First-principles data

r2SCAN+D3(BJ) run on YCl3 (space group Pmmn) finished: onset of strong absorption (10 per μm) = 4.895 eV, reflectance at 589 nm = 9.604 %, refractive index at 589 nm = 1.898, extinction coefficient at 589 nm = 0.000, refractive index at 193 nm = 2.153, extinction coefficient at 193 nm = 0.791
DFT-PBEsol run on orthorhombic Pb2SnS3 (space group Immm), starting from the Immm structure finished: bulk modulus = 60 GPa
DFT (LDA) run on monoclinic Ga2Si2O7 (space group C2/m), -3.6% axial strain in the [001] direction finished: mean electron mass = 0.40 m_e
DFT (r2SCAN) run on tetragonal Ni8CuRhAl10 (space group I4/mmm), +1.5% biaxial strain parallel to (001) finished: strain normal to the (001) plane = -1.904 %
hybrid DFT (HSE06) run on triclinic MgBi4O8 (space group P-1) finished: computed smallest direct gap = 2.080 eV, median energy of the optical transitions = 6.854 eV
hybrid DFT (HSE06) run on tetragonal PdSn6 (space group P4/mmm) finished: computed band gap = 0.00 eV
OFR2 run on trigonal Ru2BiO6 (space group P-31m) finished: computed band gap = 0.00 eV
DFT-PBEsol run on trigonal Ca3Zn2Ga (space group P-3m1), +1% biaxial strain parallel to (10-10) finished: density of states within about 0.4 eV of the Fermi level = 0.572 states/eV per atom, energy relative to the unstrained cell = 0.883 meV/atom, mean in-plane stress, positive in tension = 0.787 GPa
DFT (LDA) run on RhAg7 (space group Fm-3m) finished: density of states within about 0.4 eV of the Fermi level = 0.461 states/eV per atom
DFT (r2SCAN) run on orthorhombic BaPb3S4 (space group Cmmm) finished: volume = 28.2 Å³/atom
MACE-MPA-0 (machine-learned potential) run on hexagonal BaAu3Cu2 (space group P6/mmm), lattice fixed to that of BaPt3Cu2 finished: shear modulus (Hill average) = 41.86 GPa, Young's modulus (Hill average) = 113.0 GPa, elastic constant C11 = 173.4 GPa, elastic constant C12 = 97.59 GPa, elastic constant C13 = 98.97 GPa, elastic constant C33 = 193.6 GPa
PET-OMat-S (machine-learned potential) run on cubic TaCu (space group Pm-3m) finished: volume = 15.1 Å³/atom
MACE-MPA-0 (machine-learned potential) run on cubic Sr2LuFeO6 (space group Fm-3m), +1% biaxial strain parallel to (001) (remark: not the ground state) finished: volume = 13.4 Å³/atom
r2SCAN+D3(BJ) run on monoclinic C2H2N4O12 (space group P2_1/c), -1.2% biaxial strain parallel to (010) finished: hole mass (harmonic mean over directions) = 3.544 m_e, energy relative to the unstrained cell = 0.227 meV/atom, mean in-plane stress, positive in tension = -0.279 GPa
r2SCAN+SOC run on hexagonal SrO (space group P6_3/mmc) finished: mean electron mass = 0.72 m_e; vs measured: SrO (Fm-3m): electron mass = 0.77 m_e (polaron, Hall mobility)
vdW-DF2 run on CdI2-type SiS2, +6.75% shear, axes [0001] and [11-20] finished: computed band gap = 1.32 eV
PET-OMAD-S (machine-learned potential) run on orthorhombic SrLaLiSTe2 (space group Cmcm) finished: volume = 28.2 Å³/atom
DFT (r2SCAN) run on hexagonal MnCo3 (space group P6_3/mmc), -2% biaxial strain parallel to (0001) finished: computed band gap = 0.00 eV
DFT (r2SCAN) run on orthorhombic MnPd11 (space group Immm), ferromagnetic (001) planes stacked antiferromagnetically finished: net moment = 0.00 μB/atom
OFR2 run on orthorhombic TiNiPtCu (space group Pmmm), at 6 GPa finished: density of states within about 0.2 eV of the Fermi level = 1.044 states/eV per atom, mean Fermi velocity = 2.129 10⁵ m/s
MACE-MPA-0 (machine-learned potential) run on tetragonal Co3Zn2 (space group P4/mmm) finished: shear modulus (Hill average) = 59.19 GPa, Young's modulus (Hill average) = 156.9 GPa, elastic constant C11 = 246.1 GPa, elastic constant C12 = 71.47 GPa, elastic constant C13 = 135.9 GPa, elastic constant C33 = 171.4 GPa
B1WC run on CaRhO6Br (space group P312) finished: computed band gap = 2.41 eV
DFT (r2SCAN) run on cubic Mo3Al2C (space group P4_132), under uniaxial strain of +1.6% in the [111] direction, other dimensions fixed (remark: doubtful: a reported test of magnetic order or of stability may not show what is said of it) finished: longest distance from Al to its first shell of neighbours = 2.987 Å
DFT (r2SCAN) run on orthorhombic Ca3Y (space group Cmmm) finished: density = 2.182 g/cm³, mean distance to the nearest neighbour = 3.661 Å, lattice constant a = 4.205 Å, lattice constant b = 6.066 Å, lattice constant c = 12.48 Å, shortest distance from Y to another atom = 3.651 Å